At the PW91 level, HfMoO5 (Pm) (+1.5% biaxial strain in the (001) plane) shows a hole mass (harmonic mean over directions) of 2.048 m_e.
At the DFT (PBEsol) level, rocksalt rubidium hydride (#225) shows a hole mass (harmonic mean over directions) of 0.807 m_e.
At the r2SCAN meta-GGA level, AlInN4ScY (#8) (+2.4% uniaxial deformation along [001]) (remark: doubtful) shows a hole mass (harmonic mean over directions) of 0.584 m_e.
At the r²SCAN+D3(BJ)-ATM level, Nb2Mo2O11 (R-3m) (on the lattice of V2Mo2O11) (remark: doubtful) shows a hole mass (harmonic mean over directions) of 1.983 m_e.
According to DFT (PBEsol), ordered Ge1.5Si1.5N4 (#174) (remark: doubtful) has a hole mass (harmonic mean over directions) of 4.445 m_e.
According to DFT (PBEsol), BaIn2HfO6 (P4/mmm) has a hole mass (harmonic mean over directions) of 0.671 m_e.
According to DFT (PBEsol), ordered Sn0.25Si0.75O2 (#71) has a hole mass (harmonic mean over directions) of 1.317 m_e and an energy relative to the Cmmm order of 10.88 meV/atom.
At the DFT-LDA level, lanarkite-type dilead molybdate (+1% uniaxial deformation along [010]) shows a hole mass (harmonic mean over directions) of 2.062 m_e, an energy relative to the unstrained cell of 0.133 meV/atom and a uniaxial stress, positive in tension of 0.188 GPa.
According to TASK, AsClTi (#156) has a hole mass (harmonic mean over directions) of 2.780 m_e.
According to DFT (PBE), ferroelectric lithium tantalate (#161) (under biaxial strain of -2.4% in the (0001) plane) has a hole mass (harmonic mean over directions) of 1.579 m_e, an energy relative to the unstrained cell of 9.964 meV/atom and a mean in-plane stress, positive in tension of -5.971 GPa.
At the DFT (PBEsol) level, ordered Mg0.25Cd0.25Zn0.5O (#6) shows a hole mass (harmonic mean over directions) of 0.529 m_e.
According to DFT (PBEsol), In2GaAlS6 (R3) has a hole mass (harmonic mean over directions) of 0.644 m_e.
At the DFT (PBE) level, a two-dimensional structure of aluminum chloride (AlCl3) (biaxial strain ε∥ = -1%) (remark: doubtful) shows a hole mass (harmonic mean over directions) of 1.945 m_e.
According to PBE+D4, BiCu2O4Sb (#11) (remark: doubtful) has a hole mass (harmonic mean over directions) of 1.472 m_e.
At the DFT-LDA level, ZrSnHf2Si2O12 (C2) (remark: doubtful) shows a hole mass (harmonic mean over directions) of 3.106 m_e.
According to optB88-vdW, a sheet of Sb2S3 (+1.5% biaxial strain in its plane) has a hole mass (harmonic mean over directions) of 1.967 m_e.